DFT results

When beta-SbO2 (space group C2/c) is calculated with DFT (r2SCAN), the electronic permittivity is 4.79, the ionic permittivity is 14.7, the refractive index is 2.19, the birefringence is 0.163, the reflectance below the gap is 0.139 and the electronic polarisability is 5.15 Å³ per formula unit. Experimentally, SbO2 (cervantite, Pna21) has a refractive index of 2 (at 589 nm, single value listed).
We ran r2SCAN + spin-orbit coupling on electrons in triclinic rubidium tin oxide Rb₄SnO₄ (space group P1̄) and found that its Seebeck coefficient at 600 K (doping 1e+18 per cm³) is -473 μV/K, its Seebeck coefficient at 600 K (doping 1e+19 per cm³) is -278 μV/K and its Seebeck coefficient at 600 K (doping 1e+20 per cm³) is -111 μV/K.